Task: estimate the PBEsol on HSE06 geometries result for Au on Si's site next to interstitial vanadium (V, which isn't a vacancy) in diamond cubic Si in Fd-3m (charge 0, spin 1, about C3v symmetry).
Answer: total spin population on the Au atoms -0.04 electrons, total spin population on the Si atoms 0.70 electrons and total spin population on the V atoms 1.34 electrons

Task: estimate the PBEsol on HSE06 geometries result for an Au-for-Hf substitution (Au(Hf)) in HZO in Pc, no. 7 (polar orthorhombic phase, Hf and Zr in alternate (001) planes, charge -2, spin 1/2, about C1 symmetry).
Answer: total spin population on the Au atoms 0.49 electrons, total spin population on the Hf atoms 0.02 electrons, total spin population on the O atoms 0.47 electrons and total spin population on the Zr atoms 0.02 electrons

Task: estimate the hybrid DFT (HSE06) result for an Au-for-Ge substitution (Au(Ge)) in rutile germanium dioxide (charge -1, spin 1, about D2h symmetry).
Answer: total spin population on the Au atoms 1.05 electrons, total spin population on the Ge atoms 0.02 electrons and total spin population on the O atoms 0.93 electrons

Task: estimate the PBEsol on HSE06 geometries result for an Au-for-Sn substitution (Au(Sn)) in rutile tin dioxide in P42/mnm, no. 136 (charge 0, spin 1/2, about C2h symmetry).
Answer: total spin population on the Au atoms 0.39 electrons, total spin population on the O atoms 0.59 electrons and total spin population on the Sn atoms 0.02 electrons